Crystal & Case & Functional & Remark & Distance from the attacked C to the double bond's other C [Å] & Distance of the molecule's chlorine atom from the attacked carbon atom [Å] & Distance d(Cl–H) between the molecule's Cl and the H being transferred [Å] & Distance from the double bond's other C to the transferred H [Å] \\
\hline
hydrogenated amorphous carbon (a-C:H) with 36% H (modelled as C96H54) & reaction C=C + HCl → C(Cl)-CH of one molecule with one C=C bond, at one 1.34 Å bond picked for a low transition state, with the attacked C bonded to 3 C, and the double bond's other C to 1 H and 2 C at angles of 119° and 126° to the bond, in the product & r²SCAN+rVV10 & the glass is a bond-switching model & 1.52 & 1.87 & 2.76 & 1.10 \\